First-principles data

Compound; Symmetry; Method; Result
ScP5; P21/m; DFT-r2SCAN; ΔEf -0.53 eV/atom
Ac2Al3Si; Pmm2; DFT-r2SCAN; cell volume per atom 26.6 Å³/atom
SrMg4Ag(100) surface; Cmcm; DFT-r2SCAN; E_vac − EF 3.28 eV
barium hexathiohypodiphosphate; P21/c; DFT-r2SCAN; ion-clamped dielectric constant (r²SCAN) 4.64